Calculations on BaMgZnI₆ (Pc, no. 7) with r2SCAN+rVV10 yield an E_hull (compound itself excluded from the hull) of 69 meV/atom.